Simulation summary

r2SCAN meta-GGA gives rhombohedral SrLaCoFeO<sub>6</sub> (R3) (remark: the magnetic order is undecided) a largest atomic magnetic moment of 3.54 Bohr magnetons, a saturation magnetic polarisation J<sub>s</sub> of 0.62 T and an abs((N_↑ − N_↓)/(N_↑ + N_↓)) at E<sub>F</sub> of 36 %.